DFT results

1. Zr5Si3 on InP(001): r2SCAN with HSE06 band edges (remark: this method failed a lab check: a barrier's change between two contacts on one III–V crystal; this method failed a lab check: a barrier's change between two nitrides or other such compounds on Si or Ge) barrier height ΦBn 0.335 eV, barrier height ΦBp 1.00 eV
2. film of L12 NbIr3(110) on fluorite calcium fluoride (110): r2SCAN+rVV10 with HSE06 band edges (remark: this method failed a lab check: a barrier's change between two metals on one substrate) barrier height ΦBn 3.00 eV, barrier height ΦBp 6.50 eV
3. film of tantalum nitride (11-20) (P-62m) on tetragonal magnesium fluoride (100): r2SCAN+rVV10 with HSE06 band edges (remark: this method failed a lab check: a barrier's change between two metals on one substrate) barrier height ΦBn 3.37 eV, barrier height ΦBp 6.26 eV
4. film of cubic iron(110) on orthorhombic Si2CN4(100): r2SCAN+rVV10 with HSE06 band edges (remark: this method failed a lab check: a barrier's change between two metals on one substrate) barrier height ΦBn 3.11 eV, barrier height ΦBp 2.66 eV
5. Fe(110) on Y2O3(110) (bixbyite structure): r2SCAN+rVV10 with HSE06 band edges barrier height ΦBn 2.13 eV
6. film of orthorhombic yttrium monosilicide (111) on palmierite-type strontium orthovanadate (01-15): r2SCAN+rVV10 with HSE06 band edges (remark: this method failed a lab check: a barrier's change between two metals on one substrate) barrier height ΦBn 0.520 eV, barrier height ΦBp 4.71 eV
7. ML WSSe (S side down) contacted by nickel(100): r2SCAN+rVV10 with HSE06 band edges (remark: this method failed a lab check: a barrier's change between two contacts, against spectra) barrier height ΦBn 0.701 eV, barrier height ΦBp 1.23 eV
8. ML platinum disulfide contacted by platinum ditelluride: r2SCAN+rVV10 with HSE06 band edges (remark: this method failed a lab check: a barrier's change between two contacts, against spectra) barrier height ΦBn 0.516 eV, barrier height ΦBp 2.13 eV
9. amorphous Al0.7Ga0.3O1.5 on GaN: r2SCAN with hybrid band edges (remark: a learned potential made the glass; this method failed a lab check: barrier for electrons) CBO (Al0.7Ga0.3O1.5 − GaN) 1.74 eV
10. film of C49 zirconium disilicide (001) on cubic yttrium oxide (110): r2SCAN+rVV10 with HSE06 band edges (remark: this method failed a lab check: a barrier's change between two metals on one substrate) barrier height ΦBn 1.60 eV, barrier height ΦBp 4.08 eV
11. film of tetragonal titanium aluminide (001) on tetragonal Ba2ZrO4(001): r2SCAN+rVV10 with HSE06 band edges (remark: this method failed a lab check: a barrier's change between two metals on one substrate) barrier height ΦBn 0.162 eV, barrier height ΦBp 4.45 eV
12. Er3Si5 on In2AsP(001): r2SCAN with HSE06 band edges (remark: this method failed a lab check: a barrier's change between two contacts on one III–V crystal; this method failed a lab check: a barrier's change between two nitrides or other such compounds on Si or Ge; 4f levels left out) barrier height ΦBn -0.147 eV, barrier height ΦBp 0.898 eV
13. film of bcc molybdenum(100) on rhombohedral LaCuO2(01-12): r2SCAN+rVV10 with HSE06 band edges (remark: this method failed a lab check: a barrier's change between two metals on one substrate) barrier height ΦBn 1.57 eV, barrier height ΦBp 2.24 eV
14. thallium on gallium antimonide (001): r2SCAN with HSE06 band edges (remark: this method failed a lab check: a barrier's change between two contacts on one III–V crystal; this method failed a lab check: a barrier's change between two nitrides or other such compounds on Si or Ge) barrier height ΦBn 0.507 eV, barrier height ΦBp 0.0306 eV
15. Pm-3m Sc3InN(110) on Pm-3m LaAlO3(110), fit 2: r2SCAN+rVV10 with HSE06 band edges (remark: this method failed a lab check: a barrier's change between two metals on one substrate) barrier height ΦBn -0.0595 eV, barrier height ΦBp 4.93 eV
16. film of cubic hafnium nitride (100) on tetragonal InGaP2(112) [zincblende (110)]: r2SCAN+rVV10 with HSE06 band edges (remark: this method failed a lab check: a barrier's change between two metals on one substrate) barrier height ΦBn 1.31 eV, barrier height ΦBp 0.470 eV